Computed values

bare molybdenum(110), MoCl5 adsorbed on a full inhibitor layer of N,N-dimethylaniline (bound by PhNMe2 → C8H10N* + ½ H2; 2.0 per nm²), less one molecule per cell,, surface cell area 1.54 nm² | optB88-vdW//r2SCAN+rVV10 (remark: not checked against measurements) | energy change on adsorption of the intact molecule (negative if bound) -6.14 eV